We ran r2SCAN ΔSCF on r2SCAN+rVV10 geometries on a Si atom (in SiH; bonded to H, and to 3 Pt of the surface) of reacted SiH4 (split into SiH (on Pt) and 3 × H (on Pt)) on clean Pt(111) (coverage = 0.94/nm2) (remark: its lab check passed, but had no case like this; other products may be lower) and found that its core-level Si 2p3/2 binding energy (from the Fermi level, calibrated to one measured line) is 99.67 eV.
We ran HSE06 ΔSCF on r2SCAN+rVV10 geometries on a Si atom (in SiH3; bonded to 3 H, and to O of the surface) of reacted trisilylamine (split into H6NSi2 (on Hf) and SiH3 (on O)) on fluorinated monoclinic HfO2(001) with 7.6 × 10¹⁴ bridging F atoms/cm² (coverage = 0.95/nm2) (remark: its lab check passed, but had no case like this; one of several forms of this termination; the surface is metastable, as it has a lower form; other products may be lower) and found that its core-level Si 2p3/2 binding energy (from the vacuum level of the adsorbate-free surface, calibrated to one measured line) is 107.48 eV.
We ran r2SCAN ΔSCF on r2SCAN+rVV10 geometries on a surface Si atom (bonded to 3 N, and to O of the adsorbate; 0.2 Å below the adsorbate-free surface's top heavy atom; one of 2 alike) beside reacted hexafluoroacetylacetone (enol) (split into C5HF6O2 (on N and Si) and H (on N)) on β-Si3N4 (0001) surface without adsorbates (coverage = 0.67/nm2) (remark: its lab check passed, but had no case like this; the surface is metastable, as it has a lower form; other products may be lower) and found that its core-level Si 2p3/2 binding energy (from the vacuum level of the adsorbate-free surface, calibrated to one measured line) is 107.64 eV, its core-level Si 2p3/2 binding-energy shift (relative to the substrate's own line) is 0.83 eV, its initial-state part of the Si 2p3/2 shift (relative to the substrate's own line) is 0.58 eV and its final-state (screening) part of the Si 2p3/2 shift (relative to the substrate's own line) is 0.25 eV.
We ran HSE06 ΔSCF on r2SCAN+rVV10 geometries on a Si atom (bonded to O and 3 C) of intact adsorbed SiMe3(OEt) on hydroxylated monoclinic ZrO2(-111) surface (4.5 bridging OH/nm²) (coverage = 0.75/nm2) (remark: its lab check passed, but had no case like this; a bond of the surface opens) and found that its core-level Si 2p3/2 binding energy (from the vacuum level of the adsorbate-free surface, calibrated to one measured line) is 106.51 eV.
We ran r2SCAN ΔSCF on r2SCAN+rVV10 geometries on a Si atom (in C2H6Si; bonded to 2 C, and to 3 Ta of the surface) of reacted SiMe3Cl (split into C2H6Si (on Ta), CH3 (on Ta) and Cl (on Ta)) on bare θ-TaN(0001), ending in Ta (coverage = 1.12/nm2) (remark: its lab check passed, but had no case like this; the surface is metastable, as it has a lower form; other products may be lower) and found that its core-level Si 2p3/2 binding energy (from the Fermi level, calibrated to one measured line) is 99.35 eV.
We ran PBEsol ΔSCF on r2SCAN+rVV10 geometries on a surface Si atom (bonded to O, Si and Ge, and to C of the adsorbate; 1.5 Å below the adsorbate-free surface's top heavy atom) beside reacted hexafluorobutadiene (inserted into a surface Ge-Si bond) on Si0.5Ge0.5(100), with OH on each dimer's Si and H on its Ge, on alternate sides of the row (coverage 0.82 per nm²) (remark: its lab check passed, but had no case like this; one random arrangement of the alloy; other products may be lower) and found that its core-level Si 2p3/2 binding energy (from the vacuum level of the adsorbate-free surface, calibrated to one measured line) is 104.90 eV and its core-level Si 2p3/2 binding-energy shift (relative to the substrate's own line) is 1.14 eV.
We ran r2SCAN ΔSCF on r2SCAN+rVV10 geometries on a Si atom (bonded to 2 F, and to N of the surface) of intact adsorbed SiF2 on clean (100)-oriented TiN surface (coverage = 0.86/nm2) (remark: its lab check passed, but had no case like this) and found that its core-level Si 2p3/2 binding energy (from the Fermi level, calibrated to one measured line) is 101.44 eV.
We ran PBEsol ΔSCF on r2SCAN+rVV10 geometries on a Si atom (bonded to H and 3 N) of intact adsorbed SiH(NMe2)3 on clean W(110) (coverage = 0.88/nm2) (remark: its lab check passed, but had no case like this; at best metastable, as a reacted form is lower) and found that its core-level Si 2p3/2 binding energy (from the Fermi level, calibrated to one measured line) is 101.51 eV.